Computed values

formula & system & functional & remark & base-10 logarithm of the per-site net rate in s⁻¹ at 150 °C, assuming no competing reactions & base-10 logarithm of the per-site net rate in s⁻¹ at 250 °C, assuming no competing reactions & base-10 logarithm of the per-site net rate in s⁻¹ at 350 °C, assuming no competing reactions & base-10 logarithm of the per-site net rate in s⁻¹ at 450 °C, assuming no competing reactions \\
\hline
amorphous SiO2 with 4.1 OH per nm², carrying the product of O-H* + RuCp2 → O-Ru(C5H5)* + CpH & reaction Ru(C5H5)* + H2 → RuH* + CpH, 1.45 nm² slab cell, gas phase at 10 Pa & transition-state theory on HSE06-D3(BJ)//r2SCAN+rVV10 & not checked against measurements; a lower path may exist; a structure isn't fully relaxed; one patch of a glass that a learned potential made; the precursor's own reaction is doubtful; the product can fall back, so it assumes a further step that takes 1 s; the slab has a lower form & -14.6 & -13.9 & -13.5 & -13.2 \\